| Compound | Space group | System | Functional | Formation energy [eV atom⁻¹] | measured |
|---|---|---|---|---|---|
| BNGS (Ba3Ga3NbSi2O14) | P321, trigonal | - | r2SCAN meta-GGA | -2.9 | - |
| Pa2VS6 | P21/c | - | r2SCAN+rVV10 | -1.7 | - |
| Mn12Sc2Si7 | P-6, hexagonal | - | r2SCAN meta-GGA | -0.4 | - |
| Ir4Ti | C2/m, monoclinic | ISPIN = 1 | r2SCAN meta-GGA | -0.5 | - |
| Fe47MgGe16 | I4/mmm, tetragonal | - | r2SCAN meta-GGA | -0.1 | - |
| InCu2Zr2 | P4/mbm, tetragonal | ISPIN = 1 | r2SCAN meta-GGA | -0.3 | - |
| ZnSr3ON2 | P4/mmm, tetragonal | - | HSE06 hybrid DFT | -1.2 | - |
| Mg7Ca2 | R-3m, rhombohedral | - | r2SCAN meta-GGA | -0.1 | - |
| Al5C3N | P63/mmc | - | r2SCAN meta-GGA | -0.5 | - |
| NiAs-type magnesium polonide | P63/mmc, hexagonal | - | r2SCAN+rVV10 | -0.7 | - |
| NbCoB2 | Pnma | - | r2SCAN meta-GGA | -0.6 | - |
| BaZn2O3 | Immm | - | r2SCAN+rVV10 | -2.1 | - |
| tantalum pentoxide (Ta2O5) | Pmmn, orthorhombic | - | r2SCAN meta-GGA | -3.1 | Ta2O5 (phase not stated): formation enthalpy = -489 kcal/mol (298 K) |
| RbCO2N6 | P-1, triclinic | - | r2SCAN meta-GGA | 0.0 | - |
| AlLaH6 | R-3m, rhombohedral | - | r2SCAN meta-GGA | -0.4 | - |
| HgTl2SiSe4 | I-42m, tetragonal | - | r2SCAN meta-GGA | -0.5 | - |